{"formula": "ordered SnS0.75Se1.25", "sg": "No. 8", "case": "-4.5% biaxial strain in the (010) plane, other dimensions held", "xc": "rev-vdW-DF2", "total energy per atom referenced to zero strain [meV per atom]": 30.92, "⟨σ∥⟩ (tension positive) [GPa]": -4.905}
{"formula": "SnF2 (tin fluoride)", "sg": "No. 92", "case": "+2% biaxial strain in the (110) plane", "xc": "DFT-PBE", "total energy per atom referenced to zero strain [meV per atom]": 0.962, "⟨σ∥⟩ (tension positive) [GPa]": 0.357}
{"formula": "ordered In0.5Ga0.5S0.5Se0.5", "case": "freestanding sheet, -1.5% biaxial strain in its plane", "xc": "DFT-PBE", "total energy per atom referenced to zero strain [meV per atom]": 4.081, "average in-plane stress σ2D (+ tensile, − compressive) [N/m]": -1.242}
{"formula": "rutile TiO2", "sg": "No. 136", "case": "-1.5% biaxial strain in the (100) plane", "xc": "DFT (r2SCAN)", "total energy per atom referenced to zero strain [meV per atom]": 4.957, "⟨σ∥⟩ (tension positive) [GPa]": -5.070}
{"formula": "ordered IrNi3Ge0.5Si3.5", "sg": "No. 6", "case": "-1% biaxial strain in the (001) plane", "xc": "SevenNet-l3i5 (machine-learned potential)", "total energy per atom referenced to zero strain [meV per atom]": 1.570, "⟨σ∥⟩ (tension positive) [GPa]": -1.973}
{"formula": "B1 TiC", "case": "+2% uniaxial strain along [001], other dimensions held", "xc": "MEAM (force field)", "total energy per atom referenced to zero strain [meV per atom]": 6.648, "σ (uniaxial, tension positive) [GPa]": 9.587}
{"formula": "Cd2AsCl", "sg": "No. 156", "case": "+1% uniaxial strain along [0001]", "xc": "PW91", "total energy per atom referenced to zero strain [meV per atom]": 0.197, "σ (uniaxial, tension positive) [GPa]": 0.190}
{"formula": "stannite Cu2CdSnSe4", "sg": "No. 121", "case": "+2% biaxial strain in the (001) plane", "xc": "DFT-PBE", "total energy per atom referenced to zero strain [meV per atom]": 2.862}
{"formula": "ordered Si0.5Ge0.125Sn0.375", "sg": "No. 3", "case": "-3% biaxial strain in the (001) plane, other dimensions held", "xc": "GFN1-xTB (tight binding)", "total energy per atom referenced to zero strain [meV per atom]": 13.98, "⟨σ∥⟩ (tension positive) [GPa]": -1.034}
{"formula": "MnFeBr4 (manganese iron bromide)", "case": "freestanding sheet, +1% uniaxial strain in its plane, at right angles to a shortest lattice vector", "xc": "MACE-MPA-0 (machine-learned potential)", "total energy per atom referenced to zero strain [meV per atom]": 0.353, "in-plane uniaxial stress (+ tensile, − compressive) [N/m]": 0.265}
{"formula": "RbW2O6 (rubidium tungsten oxide)", "sg": "No. 227", "case": "+1.6% biaxial strain in the (001) plane, other dimensions held", "xc": "PET-OMAD-S (machine-learned potential)", "total energy per atom referenced to zero strain [meV per atom]": 7.090, "⟨σ∥⟩ (tension positive) [GPa]": 4.490}
{"formula": "InGa5As6 (indium gallium arsenide)", "sg": "No. 156", "case": "-2% uniaxial strain along [0001]", "xc": "GFN1-xTB (tight binding)", "total energy per atom referenced to zero strain [meV per atom]": 3.361, "σ (uniaxial, tension positive) [GPa]": -2.160}